Simulation summary

HISS run on V_O + H + F complex near the a-HfO₂/a-SiO₂ interface, 1.2 Å into the a-HfO₂ from interface 1 (remark: one site in one model; a nearby site is lower; a lower state of another sort isn't counted; a lower structure may be missing; not checked against measurements) finished: E_pass (H₂ and F₂ molecular references, < 0 if exothermic) at EF = E_midgap of amorphous HfO₂ = -5.29 eV, reaction energy for defect + HF → passivated defect (negative if exothermic), Fermi level at midgap of amorphous HfO₂ = -2.25 eV